Simulation summary

orthorhombic Ti3MoCN [No. 38]
functional: RPA@r²SCAN
remark: doubtful: it includes the strain energy of another functional's geometry
energy of formation: -0.9 eV/atom